| Crystal | Symmetry | Case | Theory | Density of states within about 0.2 eV of the Fermi level [states/eV per atom] |
|---|---|---|---|---|
| orthorhombic BiH6Rb | Pmmm | at 2.5 GPa | optB88-vdW | 0.202 |